Within HSE06 hybrid DFT, an O vacancy near the SiO2/GaN interface, polar faces of GaN (amorphous SiO2 on GaN(0001) (Ga face), interface no. 1, 2.5 Å from the interface into the SiO2, site with 2 Si nearest neighbours) (remark: one site in one model; this method missed its lab check) is found to have a 29Si isotropic hyperfine interaction at the main spin-bearing atom, charge state +1 of -293.4 MHz.
Within HSE06 hybrid DFT, a near-interface O vacancy in SiO2/Si3N4 (within a-SiO2, 2.7 Å beyond interface 1, first shell of 2 Si) (remark: one site in one model; this method missed its lab check) is found to have a 29Si isotropic hyperfine interaction at the main spin-bearing atom, charge state -1 of -1283.5 MHz.
Within HSE06 hybrid DFT, an extra hydrogen atom in an interstitial position near the (001) Si/SiO2 boundary (atomistic model 2) (0.1 Å into the Si from interface 2, bonded to 2 Si at charge +1, bonded to 1 Si at charge -1) (remark: one site in one model; this method missed its lab check) is found to have a 29Si isotropic hyperfine interaction at the main spin-bearing atom, charge state 0 of -154.8 MHz.
Within HSE06 hybrid DFT, a Si vacancy near the interface of SiO2 on Si0.75Ge0.25(001) strained to Si (2.0 Å into the Si0.75Ge0.25 from interface 2, at a site bonded to 4 Si) (remark: one site in one model; the carrier is trapped on other atoms nearby; this method missed its lab check) is found to have a 29Si isotropic hyperfine interaction at the main spin-bearing atom, charge state +1 of -246.2 MHz.